Computed values

## clean Pd(111) surface, surface Pd atom (bonded to 9 Pd, and to N of the adsorbate; 0.2 Å above the adsorbate-free surface's top heavy atom; one of 2 alike) beside intact adsorbed Hf(NMe2)4, adsorption density 0.95 nm⁻²
RPBE ΔSCF on r2SCAN+rVV10 geometries results
remark: its lab check passed, but had no case like this
core-level Pd 3d5/2 binding energy (from the Fermi level, calibrated to one measured line): 335.68 eV
core-level Pd 3d5/2 binding-energy shift (relative to the substrate's own line): 0.59 eV